Computed values

Task: estimate the r2SCAN result for CdLiNaO2 [I212121, No. 24].
Answer: conduction-band density of states effective mass 0.38 m_0, smallest principal value of the conduction-band effective mass tensor 0.37 m_0, effective electron mass m_n* in the direction of largest mass 0.40 m_0, energy separation to the next conduction band at the CBM 4.57 eV, hole density-of-states effective mass 5.44 m_0 and m_h* along the lightest direction 4.36 m_0

Task: estimate the r2SCAN result for BeZnCaN2 [P3m1, No. 156].
Answer: conduction-band density of states effective mass 1.07 m_0, smallest principal value of the conduction-band effective mass tensor 0.42 m_0, effective electron mass m_n* in the direction of largest mass 1.55 m_0, energy separation to the next conduction band at the CBM 1.86 eV, hole density-of-states effective mass 1.35 m_0 and m_h* along the lightest direction 0.52 m_0

Task: estimate the r2SCAN result for CdZnV4O12 [P-1].
Answer: conduction-band density of states effective mass 7.28 m_0, smallest principal value of the conduction-band effective mass tensor 1.57 m_0, effective electron mass m_n* in the direction of largest mass 8.74 m_0, energy separation to the next conduction band at the CBM 0.30 eV, hole density-of-states effective mass 2.65 m_0 and m_h* along the lightest direction 0.95 m_0

Task: estimate the r2SCAN result for PbCaBr4 [P21/c, No. 14].
Answer: conduction-band density of states effective mass 1.07 m_0, smallest principal value of the conduction-band effective mass tensor 0.73 m_0, effective electron mass m_n* in the direction of largest mass 3.46 m_0, energy separation to the next conduction band at the CBM 0.16 eV, hole density-of-states effective mass 0.90 m_0 and m_h* along the lightest direction 0.56 m_0

Q: What does r2SCAN give for Pb2SiSe4 [P2/c, No. 13]?
A: The conduction-band density of states effective mass is 1.63 m_0, the smallest principal value of the conduction-band effective mass tensor is 0.65 m_0, the effective electron mass m_n* in the direction of largest mass is 2.33 m_0, the energy separation to the next conduction band at the CBM is 0.59 eV, the hole density-of-states effective mass is 1.32 m_0 and the m_h* along the lightest direction is 0.13 m_0.

Q: What does r2SCAN+rVV10 give for AuHgRbSe2 [Pccm, No. 49]?
A: The conduction-band density of states effective mass is 0.44 m_0, the smallest principal value of the conduction-band effective mass tensor is 0.41 m_0, the effective electron mass m_n* in the direction of largest mass is 0.55 m_0, the energy separation to the next conduction band at the CBM is 0.52 eV, the hole density-of-states effective mass is 1.84 m_0 and the m_h* along the lightest direction is 0.83 m_0.

Task: estimate the r2SCAN+D4 result for AuAg3I4 [P-42m, No. 111].
Answer: conduction-band density of states effective mass 0.23 m_0, minimum energy separation to the next conduction band for states near the CBM 1.39 eV, smallest principal value of the conduction-band effective mass tensor 0.24 m_0, effective electron mass m_n* in the direction of largest mass 0.26 m_0, energy separation to the next conduction band at the CBM 1.46 eV and hole density-of-states effective mass 1.54 m_0

Q: What does r2SCAN+rVV10 give for SrMgH4 [Cmc21]?
A: The conduction-band density of states effective mass is 1.59 m_0, the smallest principal value of the conduction-band effective mass tensor is 0.71 m_0, the effective electron mass m_n* in the direction of largest mass is 1.29 m_0, the energy separation to the next conduction band at the CBM is 1.23 eV, the hole density-of-states effective mass is 0.87 m_0 and the m_h* along the lightest direction is 0.84 m_0.

Task: estimate the r2SCAN result for CaZnAsH [P4/nmm].
Answer: conduction-band density of states effective mass 0.33 m_0, smallest principal value of the conduction-band effective mass tensor 0.21 m_0, effective electron mass m_n* in the direction of largest mass 0.66 m_0, energy separation to the next conduction band at the CBM 0.77 eV, hole density-of-states effective mass 3.95 m_0 and m_h* along the lightest direction 0.58 m_0

Task: estimate the r2SCAN+rVV10 result for InMg2Te2I3 [P3m1, No. 156].
Answer: conduction-band density of states effective mass 0.87 m_0, smallest principal value of the conduction-band effective mass tensor 0.36 m_0, effective electron mass m_n* in the direction of largest mass 2.60 m_0, energy separation to the next conduction band at the CBM 1.61 eV, hole density-of-states effective mass 2.99 m_0 and m_h* along the lightest direction 1.02 m_0

Task: estimate the r2SCAN result for Ti2PbO5 [Pmmn, No. 59].
Answer: conduction-band density of states effective mass 4.06 m_0, smallest principal value of the conduction-band effective mass tensor 1.00 m_0, energy separation to the next conduction band at the CBM 0.52 eV, hole density-of-states effective mass 2.73 m_0, m_h* along the lightest direction 1.35 m_0 and hole effective mass in the heaviest direction 2.60 m_0

Task: estimate the r2SCAN+rVV10 result for γ-PdCl2.
Answer: conduction-band density of states effective mass 1.16 m_0, smallest principal value of the conduction-band effective mass tensor 0.44 m_0, effective electron mass m_n* in the direction of largest mass 1.22 m_0, energy separation to the next conduction band at the CBM 0.48 eV, hole density-of-states effective mass 1.66 m_0 and m_h* along the lightest direction 1.13 m_0

Q: What does r2SCAN+rVV10 give for Cs2Hg3Sn2S8 [P-1]?
A: The conduction-band density of states effective mass is 0.34 m_0, the smallest principal value of the conduction-band effective mass tensor is 0.23 m_0, the effective electron mass m_n* in the direction of largest mass is 0.52 m_0, the energy separation to the next conduction band at the CBM is 0.71 eV, the hole density-of-states effective mass is 2.30 m_0 and the m_h* along the lightest direction is 0.72 m_0.

Q: What does r2SCAN+rVV10 give for HgScAsI2 [P3m1]?
A: The conduction-band density of states effective mass is 2.20 m_0, the smallest principal value of the conduction-band effective mass tensor is 0.68 m_0, the effective electron mass m_n* in the direction of largest mass is 1.84 m_0, the energy separation to the next conduction band at the CBM is 1.38 eV, the hole density-of-states effective mass is 2.59 m_0 and the m_h* along the lightest direction is 0.96 m_0.

Q: What does r2SCAN+D4 give for CuI [R-3m, No. 166]?
A: The conduction-band density of states effective mass is 0.26 m_0, the minimum energy separation to the next conduction band for states near the CBM is 0.42 eV, the smallest principal value of the conduction-band effective mass tensor is 0.26 m_0, the effective electron mass m_n* in the direction of largest mass is 0.30 m_0, the energy separation to the next conduction band at the CBM is 0.49 eV and the hole density-of-states effective mass is 1.99 m_0.
Experiment gives CuI (F-43m) an electron mass of 0.3 m_e (from emission band temperature shift, exciton-electron collision emission).

Q: What does r2SCAN+rVV10 give for Ge3Te2Br2 [R-3m, No. 166]?
A: The conduction-band density of states effective mass is 2.02 m_0, the smallest principal value of the conduction-band effective mass tensor is 0.29 m_0, the effective electron mass m_n* in the direction of largest mass is 1.93 m_0, the energy separation to the next conduction band at the CBM is 0.64 eV, the hole density-of-states effective mass is 0.48 m_0 and the m_h* along the lightest direction is 0.25 m_0.

Task: estimate the r2SCAN result for AlCuGeSiAs4 [I-4, No. 82].
Answer: conduction-band density of states effective mass 0.48 m_0, smallest principal value of the conduction-band effective mass tensor 0.42 m_0, effective electron mass m_n* in the direction of largest mass 0.54 m_0, energy separation to the next conduction band at the CBM 0.35 eV, hole density-of-states effective mass 1.00 m_0 and m_h* along the lightest direction 0.35 m_0

Q: What does r2SCAN+D3 give for SbBr3 [P31c, No. 159]?
A: The conduction-band density of states effective mass is 2.062 m_0, the smallest principal value of the conduction-band effective mass tensor is 0.597 m_0, the effective electron mass m_n* in the direction of largest mass is 1.405 m_0, the energy separation to the next conduction band at the CBM is 0.00 eV, the hole density-of-states effective mass is 1.173 m_0 and the m_h* along the lightest direction is 1.243 m_0.

Q: What does r2SCAN give for ZrO2 [P42/nmc]?
A: The conduction-band density of states effective mass is 0.99 m_0, the smallest principal value of the conduction-band effective mass tensor is 0.68 m_0, the effective electron mass m_n* in the direction of largest mass is 2.35 m_0, the energy separation to the next conduction band at the CBM is 0.50 eV, the hole density-of-states effective mass is 8.01 m_0 and the m_h* along the lightest direction is 0.89 m_0.

Task: estimate the r2SCAN+D4 result for GaTeBr [Pnnm, No. 58].
Answer: conduction-band density of states effective mass 1.21 m_0, minimum energy separation to the next conduction band for states near the CBM 0.00 eV, smallest principal value of the conduction-band effective mass tensor 0.22 m_0, effective electron mass m_n* in the direction of largest mass 2.33 m_0, energy separation to the next conduction band at the CBM 0.19 eV and hole density-of-states effective mass 1.01 m_0

Task: estimate the r2SCAN+rVV10 result for SnGaCaH [P3m1, No. 156].
Answer: conduction-band density of states effective mass 0.64 m_0, smallest principal value of the conduction-band effective mass tensor 0.23 m_0, effective electron mass m_n* in the direction of largest mass 0.34 m_0, energy separation to the next conduction band at the CBM 1.94 eV, hole density-of-states effective mass 0.31 m_0 and m_h* along the lightest direction 0.12 m_0

Q: What does r2SCAN+rVV10 give for RhOCl [Pmmn, No. 59]?
A: The conduction-band density of states effective mass is 2.30 m_0, the smallest principal value of the conduction-band effective mass tensor is 0.34 m_0, the effective electron mass m_n* in the direction of largest mass is 5.31 m_0, the energy separation to the next conduction band at the CBM is 0.32 eV, the hole density-of-states effective mass is 0.82 m_0 and the m_h* along the lightest direction is 0.15 m_0.

Q: What does r2SCAN+rVV10 give for orthorhombic Sr2Si?
A: The conduction-band density of states effective mass is 0.34 m_0, the smallest principal value of the conduction-band effective mass tensor is 0.14 m_0, the effective electron mass m_n* in the direction of largest mass is 0.62 m_0, the energy separation to the next conduction band at the CBM is 0.83 eV, the hole density-of-states effective mass is 1.60 m_0 and the m_h* along the lightest direction is 0.46 m_0.

Q: What does r2SCAN give for Na3SbS4 [I-43m]?
A: The conduction-band density of states effective mass is 0.98 m_0, the smallest principal value of the conduction-band effective mass tensor is 1.04 m_0, the effective electron mass m_n* in the direction of largest mass is 1.04 m_0, the energy separation to the next conduction band at the CBM is 1.95 eV, the hole density-of-states effective mass is 3.06 m_0 and the m_h* along the lightest direction is 1.58 m_0.